Computed values

Within r2SCAN, RbNaZn3O4 (Cm, monoclinic) is found to have a mean distance between the rubidium site and the 2 closest atoms of 2.842 Å.